Computed values

M11 run on Ga₂STe₂ (space group Imm2, #44), neutral sulfur interstitial (Sᵢ), 35-atom supercell finished: calculated widest gap near the Fermi level = 6.651 eV, calculated gap between filled and empty levels = 6.651 eV
r2SCAN run on Ca3AsP2 (space group P-62m), neutral P vacancy, 36-atom cell finished: calculated widest gap near the Fermi level = 0.369 eV, calculated gap between filled and empty levels = 0.037 eV
r²SCAN+rVV10 run on beta-Ga2Se3 (space group Cc) finished: calculated widest gap near the Fermi level = 1.596 eV, calculated gap between filled and empty levels = 1.596 eV; vs experimental value: band gap = 1.96 eV (β, 300 K, indirect, electroabsorption)
DD-r²SCANH run on zircon-type BVO, silver substituting for vanadium (Ag_V), 1 out of 6 finished: calculated widest gap near the Fermi level = 1.592 eV, calculated gap between filled and empty levels = 0.000 eV, largest spin moment on one atom = 0.564 μB